We ran PET-OMat-S (machine-learned potential) on Ga3Ti2 in P4/m and found that its formation energy is -0.46 eV/atom.